r²SCAN+rVV10 run on ordered Hg0.5Cd0.5Se (R3m) finished: imaginary part of the dielectric constant due to interband transitions at 0.5 eV = 2.7, imaginary part of the dielectric constant due to interband transitions at 0.75 eV = 2.7, imaginary part of the dielectric constant due to interband transitions at 1 eV = 2.7, imaginary part of the dielectric constant due to interband transitions at 1.25 eV = 2.8, imaginary part of the dielectric constant due to interband transitions at 1.5 eV = 2.9, imaginary part of the dielectric constant due to interband transitions at 2 eV = 3.5
r2SCAN meta-GGA run on Sc3Ir4Ga (R-3m) finished: imaginary part of the dielectric constant due to interband transitions at 3 eV = 9.5, imaginary part of the dielectric constant due to interband transitions at 5 eV = 16
r2SCAN meta-GGA run on Hf4ZrCu (P4/mmm) finished: imaginary part of the dielectric constant due to interband transitions at 3 eV = 13, imaginary part of the dielectric constant due to interband transitions at 5 eV = 7.9
r2SCAN meta-GGA run on TiTaPdPt (P4mm) finished: imaginary part of the dielectric constant due to interband transitions at 3 eV = 18, imaginary part of the dielectric constant due to interband transitions at 5 eV = 12
r2SCAN meta-GGA run on SrRh6P4 (P-6m2) finished: imaginary part of the dielectric constant due to interband transitions at 3 eV = 14, imaginary part of the dielectric constant due to interband transitions at 5 eV = 8.4
r2SCAN meta-GGA run on BaAg2AlS4 (I222) finished: imaginary part of the dielectric constant due to interband transitions at 3 eV = 0.61, imaginary part of the dielectric constant due to interband transitions at 5 eV = 4.9
r²SCAN+rVV10 run on Sn2Sb (I4/mmm) finished: imaginary part of the dielectric constant due to interband transitions at 3 eV = 9.4, imaginary part of the dielectric constant due to interband transitions at 5 eV = 2.4
r²SCAN+rVV10 run on Ca4YSe5 (I4/mmm) finished: imaginary part of the dielectric constant due to interband transitions at 3 eV = 0.14, imaginary part of the dielectric constant due to interband transitions at 5 eV = 6.7
r2SCAN meta-GGA run on LaPtAl (Pnma) finished: imaginary part of the dielectric constant due to interband transitions at 3 eV = 11, imaginary part of the dielectric constant due to interband transitions at 5 eV = 8.4
r2SCAN meta-GGA run on ThNi (Pnma) finished: imaginary part of the dielectric constant due to interband transitions at 0.5 eV = 112, imaginary part of the dielectric constant due to interband transitions at 0.75 eV = 79, imaginary part of the dielectric constant due to interband transitions at 1 eV = 61, imaginary part of the dielectric constant due to interband transitions at 1.25 eV = 45, imaginary part of the dielectric constant due to interband transitions at 1.5 eV = 34, imaginary part of the dielectric constant due to interband transitions at 2 eV = 23
r2SCAN meta-GGA run on Zr3Ti2TaN6 (C2/m) finished: imaginary part of the dielectric constant due to interband transitions at 0.5 eV = 70, imaginary part of the dielectric constant due to interband transitions at 0.75 eV = 23, imaginary part of the dielectric constant due to interband transitions at 1 eV = 10, imaginary part of the dielectric constant due to interband transitions at 1.25 eV = 6.2, imaginary part of the dielectric constant due to interband transitions at 1.5 eV = 4.6, imaginary part of the dielectric constant due to interband transitions at 2 eV = 3.2
r2SCAN meta-GGA run on La2Pd4AuGa3 (P-4m2) finished: imaginary part of the dielectric constant due to interband transitions at 3 eV = 9.0, imaginary part of the dielectric constant due to interband transitions at 5 eV = 6.1
r2SCAN meta-GGA run on Cu4AgZn5 (P4/mmm) finished: imaginary part of the dielectric constant due to interband transitions at 0.5 eV = 52, imaginary part of the dielectric constant due to interband transitions at 0.75 eV = 14, imaginary part of the dielectric constant due to interband transitions at 1 eV = 4.5, imaginary part of the dielectric constant due to interband transitions at 1.25 eV = 2.0, imaginary part of the dielectric constant due to interband transitions at 1.5 eV = 1.1, imaginary part of the dielectric constant due to interband transitions at 2 eV = 0.39
r2SCAN meta-GGA run on Hf2Pd3Au4 (C2/m) finished: imaginary part of the dielectric constant due to interband transitions at 3 eV = 18, imaginary part of the dielectric constant due to interband transitions at 5 eV = 9.6
r2SCAN meta-GGA run on HfNb2Ga2 (P4/mbm) finished: imaginary part of the dielectric constant due to interband transitions at 0.5 eV = 32, imaginary part of the dielectric constant due to interband transitions at 0.75 eV = 27, imaginary part of the dielectric constant due to interband transitions at 1 eV = 22, imaginary part of the dielectric constant due to interband transitions at 1.25 eV = 23, imaginary part of the dielectric constant due to interband transitions at 1.5 eV = 18, imaginary part of the dielectric constant due to interband transitions at 2 eV = 16
r2SCAN meta-GGA run on La2Pd15Au2 (R-3m) finished: imaginary part of the dielectric constant due to interband transitions at 3 eV = 14, imaginary part of the dielectric constant due to interband transitions at 5 eV = 5.9
r²SCAN+rVV10 run on Ba2IrS (P2_1/m) finished: imaginary part of the dielectric constant due to interband transitions at 0.5 eV = 27, imaginary part of the dielectric constant due to interband transitions at 0.75 eV = 7.6, imaginary part of the dielectric constant due to interband transitions at 1 eV = 3.8, imaginary part of the dielectric constant due to interband transitions at 1.25 eV = 2.7, imaginary part of the dielectric constant due to interband transitions at 1.5 eV = 3.1, imaginary part of the dielectric constant due to interband transitions at 2 eV = 7.8
r2SCAN meta-GGA run on Y4SiCBi (Cmcm) finished: imaginary part of the dielectric constant due to interband transitions at 0.5 eV = 28, imaginary part of the dielectric constant due to interband transitions at 0.75 eV = 21, imaginary part of the dielectric constant due to interband transitions at 1 eV = 13, imaginary part of the dielectric constant due to interband transitions at 1.25 eV = 11, imaginary part of the dielectric constant due to interband transitions at 1.5 eV = 9.8, imaginary part of the dielectric constant due to interband transitions at 2 eV = 12
r2SCAN meta-GGA run on Mg6PdAg5 (P2/m) finished: imaginary part of the dielectric constant due to interband transitions at 3 eV = 4.6, imaginary part of the dielectric constant due to interband transitions at 5 eV = 2.8
r²SCAN+rVV10 run on PdPt3In2Te6 (P-3m1) finished: imaginary part of the dielectric constant due to interband transitions at 0.5 eV = 56, imaginary part of the dielectric constant due to interband transitions at 0.75 eV = 46, imaginary part of the dielectric constant due to interband transitions at 1 eV = 29, imaginary part of the dielectric constant due to interband transitions at 1.25 eV = 25, imaginary part of the dielectric constant due to interband transitions at 1.5 eV = 27, imaginary part of the dielectric constant due to interband transitions at 2 eV = 24
r²SCAN+rVV10 run on Au2S (aurous sulfide) (P4/nmm) finished: imaginary part of the dielectric constant due to interband transitions at 3 eV = 8.2, imaginary part of the dielectric constant due to interband transitions at 5 eV = 9.9
r2SCAN meta-GGA run on Rh2AuZn8 (C2/m) finished: imaginary part of the dielectric constant due to interband transitions at 0.5 eV = 58, imaginary part of the dielectric constant due to interband transitions at 0.75 eV = 50, imaginary part of the dielectric constant due to interband transitions at 1 eV = 45, imaginary part of the dielectric constant due to interband transitions at 1.25 eV = 31, imaginary part of the dielectric constant due to interband transitions at 1.5 eV = 22, imaginary part of the dielectric constant due to interband transitions at 2 eV = 17
r2SCAN meta-GGA run on La2AuZn3 (Pmm2) finished: imaginary part of the dielectric constant due to interband transitions at 0.5 eV = 96, imaginary part of the dielectric constant due to interband transitions at 0.75 eV = 55, imaginary part of the dielectric constant due to interband transitions at 1 eV = 38, imaginary part of the dielectric constant due to interband transitions at 1.25 eV = 29, imaginary part of the dielectric constant due to interband transitions at 1.5 eV = 22, imaginary part of the dielectric constant due to interband transitions at 2 eV = 13
r2SCAN meta-GGA run on Y2Ni2Au (Cmmm) finished: imaginary part of the dielectric constant due to interband transitions at 3 eV = 10, imaginary part of the dielectric constant due to interband transitions at 5 eV = 6.3